According to r2SCAN with half a core hole, an O atom (neighbours Zn at 1.89 Å (which has 4 O), In at 2.14 Å (6 O), Zn at 2.20 Å (5 O), In at 2.21 Å (6 O)) in InGaZnO4 in the amorphous state (quenched sample no. 3, free of defects, convolved with a 1 eV broadening function, energies calibrated on the observed peak of ZnO) (remark: such values missed their lab check; a learned potential made the glass) has an O K-edge absorption onset at a cross section of 0.25 Mb of 531.52 eV, a centroid energy of the O K-edge absorption spectrum between 528 and 548 eV of 538.58 eV, an energy of the 1st of 4 peaks in the oxygen K-edge X-ray absorption spectrum of 533.9 eV, an energy of the 2nd of 4 peaks in the O K-edge XANES of 536.4 eV, an energy position of peak 3 of 4 in the O K-edge absorption spectrum of 538.0 eV and a X-ray absorption peak energy Ep (O K edge, 4th of 4 peaks) of 540.9 eV.